First-principles data

Task: estimate the LAK on r2SCAN geometries result for an In atom (bonded to 5 O; to 6 O without the defect; 2.29 Å from the defect) at an O vacancy (charge +2; the missing O was bonded to 2 In and 2 Zn; nearest metals Zn at 2.2 Å, In at 2.3 Å, In at 2.4 Å, Zn at 2.5 Å and Zn at 3.4 Å) in amorphous InGaZnO₄ (a-InGaZnO₄) (remark: such values missed their lab check, which had only other elements; a learned potential made the glass).
Answer: C_Q(¹¹⁵In) -210 MHz